Computed values

| Compound | Space group | Case | Functional | Remark | Result |
|---|---|---|---|---|---|
| V_O + 2 F near the amorphous SiO₂/amorphous InGaZnO₄ interface, model 2 | - | at a depth of 0.4 Å in amorphous SiO₂ from interface 1 | r2SCAN | one site in one model; includes a wider rearrangement of the stack; not checked against measurements | passivation reaction energy at the midgap Fermi level of amorphous InGaZnO₄, chemical potential set by F₂ molecules (negative if exothermic) -8.20 eV; passivation reaction energy (negative if exothermic) from 2 HF, releasing H₂, Fermi level at mid-gap of amorphous InGaZnO₄ -2.56 eV |
| tBuNH2 adsorbed on bare W(110) | - | molecularly adsorbed at 0.88 per nm² | vdW-DF2 | - | shortest interfacial N-W bond, adsorbate N to substrate W 2.44 Å |
| titanium nitride | Fm3̄m | (9 1̄ 1)-oriented surface, unreconstructed, vicinal to (100), most stable step-edge termination (PBEsol, mid-range chemical potentials), lowest-coordinated atom 3-fold N, excess of 0.5 N atoms per period relative to bulk plus terraces | PBEsol | not checked against measurements | WF 3.56 eV |
| SiIOCH(CH₂N(CH₃)₂)(CH₃)* dissociation to SiI* + dmap* over NiSi(111) (Ni/Si termination) | - | dmap: 1-dimethylamino-2-propoxide | RPBE//rev-vdW-DF2 | close to its periodic image, so may depend on the cell's size; the barrier may be too low, as DFT didn't follow the whole path | reaction barrier measured from the adsorbed reactant 0.32 eV |
| gaseous HfCpBr | - | name: bromo(cyclopentadienyl)hafnium | binary-encounter-Bethe (BEB) theory on Hartree-Fock orbitals with an ωB97M-V threshold | not checked against measurements; Hartree-Fock's electronic state may differ from DFT's; a ground state's spin is unsure; spin-contaminated | total electron impact ionisation cross-section at 8 eV 0.509 Å²; total electron impact ionisation cross-section at 10 eV 1.37 Å²; total electron impact ionisation cross-section at 12 eV 2.93 Å²; total electron impact ionisation cross-section at 15 eV 5.65 Å²; total electron impact ionisation cross-section at 20 eV 9.92 Å²; total electron impact ionisation cross-section at 30 eV 15.4 Å² |
| Ir at an Ta site in a-TaN | - | average over sites | r2SCAN | not checked against measurements; a learned potential made the glass | formation energy of the substitutional atom, bulk Ir and Ta references 2.74 eV |
| reaction 3 AlH(CH3)2(g) + CoCl2(g) → CoAl(s) + 2 AlH(CH3)Cl(g) + 1/2 H2(g) + 4 CH3(g) | - | - | RPBE//rev-vdW-DF2 | this method missed its lab check, putting depositions too far uphill | electronic energy change of the reaction, ΔE 2.01 eV; reaction free energy at 200 °C with each gas at 1 bar 0.45 eV; reaction free energy at 300 °C with each gas at 1 bar 0.19 eV; reaction free energy at 400 °C with each gas at 1 bar -0.08 eV |
| amorphous Al2O3 with 7.2 OH per nm² | - | reaction OH* + HCOOH → O2CH* + H2O, 1.11 nm² cell | rev-vdW-DF2//r2SCAN+rVV10 | r2SCAN+rVV10 missed its lab check on barriers; one patch of a glass that a learned potential made; the slab has a lower form | transition-state level, with the zero of energy at the separated reactants -1.00 eV; highest energy barrier from a minimum lying on the path itself 0.30 eV |
| gaseous RuF(CO)2⁻ | - | singlet, anion of: dicarbonylfluororuthenium | ωB97X-D3(BJ) | - | net Hirshfeld charge on the Ru atom 0.08 e; net Hirshfeld charge on the F atom -0.44 e; stockholder (Hirshfeld) charge on each carbon monoxide ligand -0.32 e |
| bare wurtzite ZnO(10-10) | - | ordered monolayer of the phosphonic acid C18H39O3P (R-PO(OH)2 → RPO3H* + H*, R = octadecyl, H* on a surface anion), surface density 2.39 molecules per nm², 2 in each cell | r2SCAN+rVV10 on rev-vdW-DF2 geometries | not checked against measurements; protons moved, so the layer isn't quite the equation's product | energy of reaction per attached molecule starting from the unfunctionalised substrate and the gas (negative if downhill) -4.83 eV |
| an extra Mo atom in amorphous Si4O5N2 | - | charge +1, mean over cells | r2SCAN | a learned potential made the glass | QTAIM charge of Mo at the start of migration 1.19 e; net spin moment at the start of migration 3 Bohr magnetons; nearest-neighbor distance of Mo in the initial state of migration 1.98 Å; elastic strain energy of the glass network at the start of migration 3.60 eV |
| the reaction cyclo[CCCH2CHCCCH2CH]* → CCH2CHCCCH2CHC* on Ir(111) | - | - | r2SCAN+rVV10//rev-vdW-DF2 | not checked against measurements | reaction energy relative to isolated adsorbed species, without coadsorbate interactions -0.73 eV |
| rearranged form of bare C54-TiSi2(001), after adsorbing 23.0 H per nm² | - | surface unit cell of 1.57 nm² | r2SCAN+rVV10 | a rebuilt layer, which a real surface needn't reach; from a provisional projection | pre-modification mean ICOHP of intact back-bonds to Si and Ti at surface Ti sites that receive 1 added H -1.60 eV; avg. ICOHP of intact Ti–Si/Ti–Ti back bonds, after modification, surface Ti with 1 added H -1.57 eV |
| SiHF3 adsorbed on Si-terminated MnP-type RhSi(011) (axes b < a < c) | - | - | rev-vdW-DF2 | this method missed its lab check on binding energies | Gibbs free energy change on adsorption (harmonic) at 200 °C and 10 Pa 0.85 eV; Gibbs free energy change on adsorption (harmonic) at 300 °C and 10 Pa 1.06 eV; Gibbs free energy change on adsorption (harmonic) at 400 °C and 10 Pa 1.27 eV |
| amorphous InGaZnO₄ generated with a cooling rate of 270 K/ps | - | O atom (bonded to 2 In and 2 Zn; 3.55 Å from the defect) at interstitial H (charge -1; as a hydroxyl; nearest metals Zn at 2.6 Å, In at 2.6 Å, In at 2.7 Å, Ga at 3.0 Å and In at 3.4 Å) | r2SCAN | not checked against measurements; a learned potential made the glass; metals trap two of the electrons, and in HSE06 such forms are almost never as stable as charge +1; without the cell's charged background, about 0.2 eV higher per unit of positive charge; with the core hole its sign may differ | initial-state O 1s core-level binding energy shift relative to the O average in the defect-free film -0.06 eV; change in the atom's initial-state O 1s binding energy on introducing the defect 0.20 eV |
| CO adsorbed on the bare (0001) facet of Ti | - | molecularly adsorbed at 0.84 per nm² | RPBE | the slab's magnetism is unchecked | shortest interfacial C-Ti bond, adsorbate C to substrate Ti 1.97 Å |
| Ni₂Al₃ | P3̄m1 | Hᵢ | RPBE | not checked against measurements | defect formation energy relative to the lowest-energy H site at the Ni-rich limit where a native defect becomes spontaneous 0.00 eV; defect formation energy relative to the lowest-energy H site at the Al-rich limit where a native defect becomes spontaneous 0.00 eV; relative formation energy of H (most stable site = 0) at chemical potentials midway between the two limits 0.00 eV |
| electron-impact fragmentation of PbOCl gas into the cation PbO⁺ and the atomic anion Cl⁻ | - | - | ωB97M-V//ωB97X-D3(BJ) | not checked against measurements | thermochemical onset at 0 K 7.44 eV |
| isolated neutral He–W diatomic system | - | lowest-energy state found, ratio of the interatomic potential to the unscreened nuclear repulsion | scalar-relativistic r2SCAN | not checked against measurements; lacks spin-orbit coupling, which matters here | screening function φ(1.2 Å) 0.00491; screening function φ(1.3 Å) 0.00347; screening function φ(1.4 Å) 0.00254; screening function φ(1.5 Å) 0.00195; screening function φ(1.6 Å) 0.00148; screening function φ(1.8 Å) 0.000868 |
| an extra Ru atom in hydrogenated amorphous carbon (a-C:H) with 36% H | - | mean over cells' lowest sites | HSE06 on r2SCAN geometries | not checked against measurements; the glass is a bond-switching model | (0/+) level relative to the valence band maximum 0.96 eV; (−/0) level relative to the valence band maximum 2.44 eV |
| monoclinic zirconia | P2₁/c | S(O), at the 4e position with 3 Zr and 1 O nearest neighbours, average bond length 2.21 Å, under the growth conditions giving the lowest formation energy, Δμ(S) = -1.79 eV, Δμ(O) = -4.63 eV vs. the elemental references | r2SCAN with HSE06 band edges | not checked against measurements | charge-state +3 formation energy (EF at the VB maximum) -3.14 eV; charge-state +2 formation energy (EF at the VB maximum) -1.99 eV; charge-state +1 formation energy (EF at the VB maximum) 0.45 eV; charge-state 0 formation energy (EF at the VB maximum) 2.08 eV; charge-state -1 formation energy (EF at the VB maximum) 7.43 eV; charge-state -2 formation energy (EF at the VB maximum) 12.41 eV |
| ordered Hf₀.₅Zr₀.₅O₂ | Pc | Pt(Hf), total magnetization (μB): 1 for q = -1, 0 for q = -2, metastable minimum for q = -1 | HSE06 | such values missed their lab check | lattice relaxation energy in charge state -1, starting from the relaxed structure of charge state -2 1.07 eV; S (q = -1, from the q = -2 geometry) 29; effective vibrational quantum ħΩ at charge -1 along the generalized coordinate Q between charge states -1 and -2 30 meV; lattice relaxation energy in charge state -2, starting from the relaxed structure of charge state -1 1.31 eV; S (q = -2, from the q = -1 geometry) 37; effective vibrational quantum ħΩ at charge -2 along the generalized coordinate Q between charge states -1 and -2 31 meV |
| gaseous RuI4 | - | name: ruthenium tetraiodide | ωB97M-V//ωB97X-D3(BJ) | a ground state's spin is unsure | anion energy change on optimisation from the neutral molecule's geometry -0.70 eV |
| Na single atom on a free-standing 1H-WS₂ monolayer with a single O-for-S substitution in the top S layer | - | - | RPBE on r2SCAN+rVV10 geometries | not checked against measurements | through-layer migration barrier for an atom landing on the upper face, relative to its landing site 8.53 eV; Eb(bottom→top) through the sheet, referenced to the landing site 8.22 eV |